{"formula": "In₃AlS₆", "sg": "Cm", "xc": "r²SCAN+D3(BJ)", "hole mass (harmonic mean over directions) [m_e]": 0.881}
{"formula": "Al₅As₃Se₃", "sg": "Pmm2", "xc": "LDA", "hole mass (harmonic mean over directions) [m_e]": 0.797}
{"formula": "InAsO₃", "sg": "R3m", "xc": "GGA-PBEsol", "hole mass (harmonic mean over directions) [m_e]": 2.134, "shear modulus (Hill average) [GPa]": 22.79, "Young's modulus (Hill average) [GPa]": 62.60, "elastic constant C11 [GPa]": 155.8, "elastic constant C12 [GPa]": 104.4}
{"formula": "NaAg₃ZrTe₄", "sg": "P4̄3m", "xc": "r²SCAN", "hole mass (harmonic mean over directions) [m_e]": 0.516}
{"formula": "La₅YSc₂O₁₂", "sg": "P1", "xc": "LDA", "remark": "doubtful", "hole mass (harmonic mean over directions) [m_e]": 3.196}
{"formula": "RbAlPH", "sg": "P6₃mc", "xc": "GGA-PBEsol", "hole mass (harmonic mean over directions) [m_e]": 0.912, "shear modulus (Hill average) [GPa]": 26.03, "Young's modulus (Hill average) [GPa]": 64.39, "elastic constant C11 [GPa]": 88.05, "elastic constant C12 [GPa]": 33.95}
{"formula": "SrInAlTe₄", "sg": "P4/nbm", "xc": "r²SCAN+D3(BJ)-ATM", "hole mass (harmonic mean over directions) [m_e]": 0.592}
{"formula": "Na2PtIBr5", "sg": "P1", "xc": "HSE06+D3(BJ)", "hole mass (harmonic mean over directions) [m_e]": 0.920, "shear modulus (Hill average) [GPa]": 9.64, "Young's modulus (Hill average) [GPa]": 24.68, "highest zone-centre vibration of the computed cell [cm⁻¹]": 239.0, "energy of mixing from Na2PtI6 and Na2PtBr6 in the R-3 structure [meV/atom]": 2.792, "Poisson's ratio (Hill average)": 0.280}
{"formula": "Cs₂FCl", "sg": "R3̄m", "xc": "TASK", "remark": "doubtful", "hole mass (harmonic mean over directions) [m_e]": 3.685}
{"formula": "Pb₅SSe₂Te₂", "sg": "I4mm", "xc": "r²SCAN+SOC", "hole mass (harmonic mean over directions) [m_e]": 0.174}
{"formula": "AgHSe", "sg": "Aem2", "xc": "mBEEF", "hole mass (harmonic mean over directions) [m_e]": 0.500}
{"formula": "Cs₂KAg₃C₆", "sg": "C2/m", "xc": "r²SCAN+rVV10", "hole mass (harmonic mean over directions) [m_e]": 0.996}
{"formula": "TlHfS₂Cl", "sg": "P2₁/m", "xc": "GGA-PBEsol", "remark": "doubtful", "hole mass (harmonic mean over directions) [m_e]": 1.057}
{"formula": "HfTiSe₃S", "sg": "C2", "xc": "r²SCAN+rVV10", "remark": "doubtful: the gap is so narrow that the bands may be inverted", "hole mass (harmonic mean over directions) [m_e]": 0.226}
{"formula": "Hf4ZrS6Se4", "sg": "P3m1", "xc": "PBEsol+SOC", "hole mass (harmonic mean over directions) [m_e]": 0.267}
{"formula": "Cd₃Hg₂S₄Se", "sg": "R3m", "xc": "GGA-PBEsol", "remark": "doubtful: the gap is so narrow that the bands may be inverted", "hole mass (harmonic mean over directions) [m_e]": 0.121}
{"formula": "CoSnCl₆", "sg": "R3̄", "xc": "HSEsol", "hole mass (harmonic mean over directions) [m_e]": 3.070, "largest spin moment on one atom [μB]": 2.700}
{"formula": "Na₂LiInI₄", "sg": "I4/mmm", "xc": "SCAN", "hole mass (harmonic mean over directions) [m_e]": 0.245}
{"formula": "Al₅P₂AsBi₂", "sg": "I4̄m2", "xc": "mBEEF", "hole mass (harmonic mean over directions) [m_e]": 0.361}
{"formula": "Mg3Zn4Te7", "sg": "R3m", "xc": "r²SCAN", "hole mass (harmonic mean over directions) [m_e]": 0.350}
{"formula": "InGaAl3Sb5", "sg": "R3m", "xc": "r²SCAN+rVV10", "hole mass (harmonic mean over directions) [m_e]": 0.152}
{"formula": "RbTaSCl₄", "sg": "C2", "xc": "LDA", "remark": "doubtful", "hole mass (harmonic mean over directions) [m_e]": 1.980}
{"formula": "FeTaO₄", "sg": "F222", "xc": "r²SCAN-L", "remark": "doubtful", "hole mass (harmonic mean over directions) [m_e]": 1.770}
{"formula": "Ca2AsN3", "sg": "Cmc21", "xc": "r²SCAN", "hole mass (harmonic mean over directions) [m_e]": 2.648, "highest zone-centre vibration of the computed cell [cm⁻¹]": 814.9}